When gaseous TeOF4 (name: tetrafluorooxotellurium) is calculated with ωB97M-V//ωB97X-D3(BJ), the F 2p share of the extra electron's orbital in the relaxed anion is 46 %, the Te 5s share of the extra electron's orbital in the relaxed anion is 27 %, the Te 5p share of the extra electron's orbital in the relaxed anion is 16 %, the O 2p share of the extra electron's orbital in the relaxed anion is 6 % and the root-mean-square radius of the extra electron's orbital in the relaxed anion is 1.8 Å. We ran ωB97M-V//ωB97X-D3(BJ) on gaseous XeF4 (name: xenon tetrafluoride) and found that its F 2p share of the extra electron's orbital in the relaxed anion is 65 %, its Xe 5p share of the extra electron's orbital in the relaxed anion is 32 % and its root-mean-square radius of the extra electron's orbital in the relaxed anion is 1.7 Å.